DFT results

PdTeI2 (space group No. 11), shear strain of +1.5% between the [100] and [010] directions / LDA (remark: doubtful: this method may have relaxed the cell to another structure than the given one) / density of states within about 0.2 eV of the Fermi energy 0.146 states/eV per atom
TiHf2Ge2 (space group No. 127) / r²SCAN / density of states within about 0.2 eV of the Fermi energy 0.721 states/eV per atom
NiPt6Fe (space group No. 123) / WC / density of states within about 0.2 eV of the Fermi energy 1.119 states/eV per atom / maximum local spin moment 3.170 μB
Fe2MoB4 (space group No. 71) / PBEsol / density of states within about 0.2 eV of the Fermi energy 0.534 states/eV per atom / near-E_F spin polarization -61.95 % / maximum local spin moment 0.716 μB
Y4Pd2ZnGa (space group R-3m), on the lattice of Y4Cu2ZnGa / HSE06 / density of states within about 0.2 eV of the Fermi energy 0.545 states/eV per atom
molybdenum monoboride (MoB) (space group No. 141), ε_[001] = +1%, uniaxial / vdW-DF2 / density of states within about 0.2 eV of the Fermi energy 0.378 states/eV per atom / energy difference ΔE with respect to the unstrained lattice 1.168 meV/atom / uniaxial stress (tension positive) 3.570 GPa
SnSc2O (space group No. 194) / MS2 / density of states within about 0.2 eV of the Fermi energy 0.443 states/eV per atom
RbGeO (space group I4/mmm) / MVS / density of states within about 0.2 eV of the Fermi energy 0.166 states/eV per atom
1T-tantalum ditelluride (space group No. 164) / SCAN / density of states within about 0.2 eV of the Fermi energy 0.591 states/eV per atom / average electron speed at the Fermi level 5.088 10⁵ m/s
Mn4Ni5 (space group I4/mmm), +1.5% biaxial strain in the (001) plane / PBEsol (remark: not the ground state) / density of states within about 0.2 eV of the Fermi energy 0.949 states/eV per atom / near-E_F spin polarization 61.22 % / maximum local spin moment 2.866 μB / energy difference ΔE with respect to the unstrained lattice 3.706 meV/atom / average in-plane stress (tensile positive) 3.387 GPa
MnTiAs (space group No. 189), up-up-down spin configuration / PBEsol (remark: doubtful: the average over energy may be far from the value at the Fermi level itself, and can even change the other way) / density of states within about 0.2 eV of the Fermi energy 0.603 states/eV per atom
RhNb (space group No. 10) / LDA / density of states within about 0.2 eV of the Fermi energy 1.023 states/eV per atom